Computed values

Q: What does HSE06 give for K2NaIrCl6 (space group I4/m, tetragonal)?
A: The calculated band gap is 3.3 eV.

Task: estimate the HSE06 result for PtS2 (space group R-3m).
Answer: calculated band gap 1.8 eV
Experiment gives PtS2 (P-3m1) a band gap of 0.95 eV (layer-type structure).

Task: estimate the HSE06 result for TiIrBi (space group F-43m, cubic).
Answer: calculated band gap 1.3 eV

Q: What does HSE06 give for ZnC (space group P-3m1)?
A: The calculated band gap is 0.0 eV.

Task: estimate the HSE06 result for YbFeOSe (space group P63mc).
Answer: calculated band gap 1.5 eV

Task: estimate the HSE06 result for Na2Mn2PaTe6 (space group C2/m, monoclinic).
Answer: calculated band gap 0.0 eV

Q: What does HSE06 give for Cs2(SH)I (space group P21/m, monoclinic)?
A: The calculated band gap is 4.5 eV.

Task: estimate the HSE06 result for Rb2PaI6 (space group Fm-3m, cubic).
Answer: calculated band gap 3.2 eV

Q: What does GW (G₀W₀@r2SCAN) give for Sr6YRh(BO3)6 (space group R-3, rhombohedral)?
A: The calculated band gap is 4.9 eV.

Task: estimate the HSE06 result for LiCaRuF6 (space group P-31c, trigonal).
Answer: calculated band gap 2.8 eV

Q: What does r2SCAN give for Mn4SiSb2 (space group I4/mcm, tetragonal)?
A: The calculated band gap is 0.0 eV.

Task: estimate the HSE06 result for C17H15N3O4S (space group P-1, triclinic).
Answer: calculated band gap 2.9 eV

Task: estimate the r2SCAN+rVV10 result for TlTe (space group I4/mcm, tetragonal).
Answer: calculated band gap 0.0 eV

Q: What does HSE06 give for CsK2ZrCl8 (space group P2/m, monoclinic)?
A: The calculated band gap is 1.6 eV.

Task: estimate the HSE06 result for Sc2ZnSi2 (space group C2/m, monoclinic).
Answer: calculated band gap 0.0 eV

Q: What does HSE06 give for La6AsP5 (space group C2/m, monoclinic)?
A: The calculated band gap is 0.1 eV.